First-principles data

r2SCAN+U shifted to the HSE06 gap gives AcMo(PO4)2 [P-3, #147] a long-wavelength refractive index of 1.81, an ε_∞ of 3.29, an index of refraction n for 589 nm light of 1.84, a long-wavelength refractive-index anisotropy of 0.034, a refractive-index anisotropy at 589 nm of 0.036 and an Abbe value of 49.
r2SCAN+rVV10 shifted to the HSE06 gap predicts that C10H24BrN2NaO5 [C2, #5] has a long-wavelength refractive index of 1.61, an ε_∞ of 2.59, an index of refraction n for 589 nm light of 1.62, a long-wavelength refractive-index anisotropy of 0.033, a refractive-index anisotropy at 589 nm of 0.035 and an Abbe value of 53.
r2SCAN+rVV10 shifted to the HSE06 gap predicts that C20H12Cl4N2O2 [P-1, #2] has a long-wavelength refractive index of 1.85, an ε_∞ of 3.41, an index of refraction n for 589 nm light of 1.91, a long-wavelength refractive-index anisotropy of 0.489, a refractive-index anisotropy at 589 nm of 0.564 and an Abbe value of 18.
r2SCAN+rVV10 shifted to the HSE06 gap gives C14H16CdN10O8 [P-1] a long-wavelength refractive index of 1.78, an ε_∞ of 3.18, an index of refraction n for 589 nm light of 1.84, a long-wavelength refractive-index anisotropy of 0.526, a refractive-index anisotropy at 589 nm of 0.613 and an Abbe value of 18.
r2SCAN+rVV10 shifted to the HSE06 gap predicts that Pb3Se2Cl2 [C2/m, #12] has a long-wavelength refractive index of 2.87, an ε_∞ of 8.22, an index of refraction n for 589 nm light of 3.37, a long-wavelength refractive-index anisotropy of 0.452, a refractive-index anisotropy at 589 nm of 0.872 and a direct absorption onset at α = 1 μm⁻¹ of 1.86 eV.
r2SCAN shifted to the HSE06 gap gives LiNbTe3O12 [P2, #3] a long-wavelength refractive index of 1.96, an ε_∞ of 3.84, an index of refraction n for 589 nm light of 2.01, a long-wavelength refractive-index anisotropy of 0.092, a refractive-index anisotropy at 589 nm of 0.097 and an Abbe value of 29.
r2SCAN shifted to the HSE06 gap gives Rb2TcH9 [P-62m, #189] a long-wavelength refractive index of 1.70, an ε_∞ of 2.90, an index of refraction n for 589 nm light of 1.73, a long-wavelength refractive-index anisotropy of 0.001, a refractive-index anisotropy at 589 nm of 0.000 and an Abbe value of 36.
r2SCAN+rVV10 shifted to the HSE06 gap gives Na2LaYTe4 [P2/m, #10] a long-wavelength refractive index of 2.60, an ε_∞ of 6.74, an index of refraction n for 589 nm light of 2.94, a long-wavelength refractive-index anisotropy of 0.153, a refractive-index anisotropy at 589 nm of 0.268 and a direct absorption onset at α = 1 μm⁻¹ of 2.71 eV.
r2SCAN shifted to the HSE06 gap predicts that tau-Zr(HPO4)2 has a long-wavelength refractive index of 1.59, an ε_∞ of 2.52, an index of refraction n for 589 nm light of 1.60, a long-wavelength refractive-index anisotropy of 0.028, a refractive-index anisotropy at 589 nm of 0.029 and an Abbe value of 53.
r2SCAN shifted to the HSE06 gap predicts that TlIn2GaF6 [R-3, #148] has a long-wavelength refractive index of 1.95, an ε_∞ of 3.82, an index of refraction n for 589 nm light of 2.06, a long-wavelength refractive-index anisotropy of 0.263, a refractive-index anisotropy at 589 nm of 0.347 and an Abbe value of 12.
r2SCAN+rVV10 shifted to the HSE06 gap gives C20H30N8O8 [P-1, #2] a long-wavelength refractive index of 1.71, an ε_∞ of 2.94, an index of refraction n for 589 nm light of 1.77, a long-wavelength refractive-index anisotropy of 0.315, a refractive-index anisotropy at 589 nm of 0.384 and an Abbe value of 16.
r2SCAN+rVV10 shifted to the HSE06 gap predicts that Sr6Te3SeS2 [C2/m, #12] has a long-wavelength refractive index of 2.25, an ε_∞ of 5.04, an index of refraction n for 589 nm light of 2.38, a long-wavelength refractive-index anisotropy of 0.008, a refractive-index anisotropy at 589 nm of 0.001 and a direct absorption onset at α = 1 μm⁻¹ of 3.12 eV.